Simulation summary

When orthorhombic TiV₃ in Cmcm is calculated with GGA-PBEsol (remark: without LO-TO splitting), the highest optical phonon frequency at Γ is 268 cm⁻¹.

We ran GGA-PBEsol on tetragonal Sc₂Cu₂Sn in P4/mbm (remark: without LO-TO splitting) and found that its highest optical phonon frequency at Γ is 255 cm⁻¹.

We ran PET-OMat-S (machine-learned potential) on orthorhombic IrGeP in Pmn2₁ (remark: without LO-TO splitting) and found that its highest optical phonon frequency at Γ is 452 cm⁻¹.

We ran EAM (force field) on tetragonal ZrPd₂Al₅ in I4/mmm (remark: doubtful: it relaxed to a cell whose proportions differ from the given one's by over 8%; without LO-TO splitting) and found that its highest optical phonon frequency at Γ is 282 cm⁻¹.

We ran SevenNet-l3i5 (machine-learned potential) on V2PtSi2 in P4/mbm (remark: without LO-TO splitting) and found that its highest optical phonon frequency at Γ is 487 cm⁻¹.

We ran GGA-PBEsol on orthorhombic Ca₂MgPAs in Cmc2₁ (remark: without LO-TO splitting) and found that its highest optical phonon frequency at Γ is 351 cm⁻¹.

When Au4In2SnSb in I4/mmm is calculated with GGA-PBEsol (remark: without LO-TO splitting), the highest optical phonon frequency at Γ is 140 cm⁻¹.

When Ga2AlAs3 in C2 is calculated with GGA-PBEsol (remark: without LO-TO splitting), the highest optical phonon frequency at Γ is 360 cm⁻¹.

When tetragonal SrMg₂InSn in I4mm is calculated with GGA-PBEsol (remark: without LO-TO splitting), the highest optical phonon frequency at Γ is 237 cm⁻¹.

When orthorhombic SrAg₂InGa in Imm2 is calculated with GGA-PBEsol (remark: without LO-TO splitting), the highest optical phonon frequency at Γ is 193 cm⁻¹.

We ran MACE-MPA-0 (machine-learned potential) on rhombohedral IrCo₄Ni₂ in R3m (remark: without LO-TO splitting) and found that its highest optical phonon frequency at Γ is 241 cm⁻¹.

We ran EAM (force field) on orthorhombic Fe₃PtPd₂ in Pmmm (remark: without LO-TO splitting) and found that its highest optical phonon frequency at Γ is 244 cm⁻¹.